DFT results

| crystal | space group | case | functional | remark | result | measured |
|---|---|---|---|---|---|---|
| InSbS3Se | No. 1 | - | PET-OMat-S (machine-learned potential) | without LO-TO splitting | highest phonon wavenumber at q = 0 (without LO–TO splitting) 352 cm^-1 | - |
| HfZr2Zn3 | No. 139 | I4/mmm-ordered, unlike-pair fraction 67% | DFT (PBEsol) | - | density of states N(E) averaged over approximately EF ± 0.4 eV 0.474 states/eV per atom; relative energy E_rel (reference: P4/mmm ordering) 0.483 meV per atom | - |
| wurtzite MgTe | - | - | HSE06 hybrid DFT | - | calculated minimum direct band gap 3.278 eV | band gap = 3.49 eV (β, wurtzite, direct) |
| TaNb5C6 | R32 | - | DFT (PBEsol) | - | density of states N(E) averaged over approximately EF ± 0.4 eV 0.424 states/eV per atom | - |
| Nb2MoReSe8 | P3m1 | -1% biaxial strain in the (0001) plane | rVV10 | - | volume 22 Å^3/atom | - |
| TiPdSi | No. 189 | - | mBEEF | - | formation enthalpy -0.9 eV/atom | - |
| LiGaS2 | No. 31 | - | r2SCAN meta-GGA | - | relative energy E_rel (reference: I-42d ordering) 98.03 meV per atom | - |
| Mg3Hg4Se7 | R3m | R3m order with 43% unlike pairs | B3LYP+SOC | - | calculated minimum direct band gap 0.890 eV | - |
| RuCu3Al3 | No. 160 | - | DFT-LDA | - | density of states N(E) averaged over approximately EF ± 0.2 eV 0.539 states/eV per atom | - |
| Cu3N | Pm-3m | +1.8% shear strain between [001] and [110] | PBEsol+U | - | calculated energy gap 1.1 eV | unstrained Cu3N (anti-ReO3, Pm-3m): optical gap = 1.92 eV (UV-vis absorption) |
| MgP4O8 | No. 2 | - | r2SCAN+D3(BJ) | - | volume 13 Å^3/atom | - |
| SrLa3Mg4 | No. 141 | - | HSE06 hybrid DFT | - | density of states N(E) averaged over approximately EF ± 0.4 eV 0.875 states/eV per atom | - |